DFT results

Crystal & System & Method & Remark & Result \\
\hline
monoclinic ZrO$_{2}$ of space group P21/c doped with Y at a 6.25% cation-site fraction and F at a 3.12% anion-site fraction & fully relaxed Zr$_{30}$Y$_{2}$O$_{62}$F$_{2}$ supercell, one special quasi-random structure & HSE06 hybrid DFT & not checked against measurements & calculated band gap (counting any defect levels) 5.41 eV \\
rock salt Zn0.67Mg0.33O with Sr on 8.33% of the cation sites & stress-free, one quasi-random Zn28Mg16Sr4O48 cell & r2SCAN meta-GGA & the same calculation in HSE06 missed its lab check & calculated band gap (counting any defect levels) 2.38 eV \\
polar orthorhombic HfO$_{2}$ (space group Pca2_1) with 3.12% of the cations replaced by V and 1.56% of the anions replaced by N & fully relaxed Hf$_{31}$VO$_{63}$N supercell, one special quasi-random structure & r2SCAN meta-GGA & not checked against measurements & calculated band gap (counting any defect levels) 2.39 eV \\
the 180° domain wall on (31-40) in wurtzite ZnO & an IDB* with a kink every 3½ cells, whose step moves those kinks, at +2% biaxial strain across the polar axis & r2SCAN+rVV10 & not checked against measurements; small changes of the gap are unreliable & calculated band gap (of a single domain, on the supercell's k-mesh) 1.23 eV; calculated band gap (with the walls, on the supercell's k-mesh) 1.22 eV; valence band edge relative to a single domain's 0.02 eV; conduction band edge relative to a single domain's 0.02 eV \\
Ga-doped polar orthorhombic Hf$_{0.5}$Zr$_{0.5}$O$_{2}$ (Pca2₁) with Ga on 6.25% of cation sites and charge-compensating vacancies on 1.56% of O sites & unstressed, one Hf$_{15}$Zr$_{15}$Ga$_{2}$O$_{63}$ SQS, uniform polarization inversion, SA-type oxygen displacement across the cation planes, Pbcm structure on the path & HSE06 on r2SCAN+rVV10 geometries & - & calculated band gap (at the transition state) 4.91 eV \\
Ba-doped polar orthorhombic Hf$_{0.5}$Zr$_{0.5}$O$_{2}$ (Pca2₁) with Ba on 6.25% of cation sites and charge-compensating vacancies on 3.12% of O sites & (111) film, in-plane biaxial strain +2%, a single quasi-random Hf$_{15}$Zr$_{15}$Ba$_{2}$O$_{62}$ configuration & HSE06 on r2SCAN+rVV10 geometries & not checked against measurements; the polar phase is strongly distorted & calculated band gap (counting any defect levels) 5.27 eV \\
ZrO$_{2}$:Y,Ga (P21/c monoclinic), Y on 3.12% and Ga on 3.12% of cation sites, compensating vacancies on 1.56% of O sites & fully relaxed Zr$_{30}$YGaO$_{63}$ supercell, one special quasi-random structure & HSE06 hybrid DFT & not checked against measurements & calculated band gap (counting any defect levels) 5.32 eV \\
180° domain wall on the (31$\bar{4}$0) plane in wurtzite InN & stepped IDB* (a kink each 3½ cells), propagating through movement of those kinks, under -4% c-plane biaxial strain & r2SCAN+rVV10 & not checked against measurements; one structure has almost no gap; small changes of the gap are unreliable & calculated band gap (of a single domain, on the supercell's k-mesh) 0.00 eV; calculated band gap (with the walls, on the supercell's k-mesh) 0.01 eV; valence band edge relative to a single domain's 0.01 eV; conduction band edge relative to a single domain's 0.01 eV \\